DFT-r2SCAN gives the ZnAl2Rh2O7 (10-11) surface (space group R3m) (remark: may be polar) a γ_surf of 2.0 J/m².

DFT-r2SCAN predicts that the MgPdPt (311) surface (space group Cmmm) has a γ_surf of 1.4 J/m².